{"formula": "4H-Ge", "sg": "P63/mmc", "case": "Li substituting for Ge (site 1 of 2), 1 in 32", "xc": "DFT-HSE06", "calculated gap between filled and empty levels [eV]": 0.000}
{"formula": "NaAuS2O8", "sg": "P2_1/c", "case": "neutral Va_O (site 2 of 4), supercell of 48 atoms", "xc": "DFT-HSE06", "calculated gap between filled and empty levels [eV]": 3.179}
{"formula": "Y2Sc3In2N7", "sg": "I4mm", "case": "O_N (next to 5 Sc and 1 Y), x_O = 7.14%", "xc": "DFT-r2SCAN", "calculated gap between filled and empty levels [eV]": 0.000}
{"formula": "stannite Cu2HgSiTe4", "sg": "I-42m", "case": "In substituting for Cu, 1 in 8", "xc": "DFT-PBEsol", "calculated gap between filled and empty levels [eV]": 0.000}
{"formula": "GaAl2AsSb2", "sg": "P3m1", "case": "Sn_Al (site 1 of 4), 1 out of 16", "xc": "DFT-HSE06", "calculated gap between filled and empty levels [eV]": 0.000}
{"formula": "Zr2Pt2AlBi", "sg": "Fdd2", "case": "Ag substituting for Pt, 1 in 8", "xc": "DFT-HSE06", "calculated gap between filled and empty levels [eV]": 0.000}
{"formula": "HfGe2Si3N8", "sg": "C2/m", "case": "In_Si (6-fold site), 1 out of 6", "xc": "DFT-HSE06", "calculated gap between filled and empty levels [eV]": 0.000}
{"formula": "MgAl2O4", "sg": "Cmcm", "case": "Co substituting for Mg, 1 in 6", "xc": "DFT (LDA)", "calculated gap between filled and empty levels [eV]": 0.429}